[HSE06 ΔSCF on r2SCAN+rVV10 geometries] aminated monoclinic HfO₂(001) with 3.8 × 10¹⁴ cm⁻² bridging NH₂ and 3.8 × 10¹⁴ cm⁻² bridging OH, surface Hf atom (bonded to 5 O and N, and to F of the adsorbate; 1.1 Å below the adsorbate-free surface's top heavy atom) beside reacted XeF2 (split into Xe (with no bond to the surface) and 2 × F (on Hf)), surface concentration Γ = 0.95 nm⁻² (remark: its lab check passed, but had no case like this; the surface is metastable, as it has a lower form; its calibration, in a metal, may not carry over; other products may be lower; less sure for a transition metal in a compound): core-level Hf 4f7/2 binding energy (from the vacuum level of the adsorbate-free surface, calibrated to one measured line) = 20.59 eV